formula, symmetry, method, distance to the next valence band [eV]
Y2MgHfO6, R3, r²SCAN, 0.00
Al3O3N, R-3m, r²SCAN, 0.00
zinc gallium telluride, I-42m, r2SCAN+rVV10, 0.00
K2Y4Sn2S11, P4/ncc, r2SCAN+rVV10, 0.00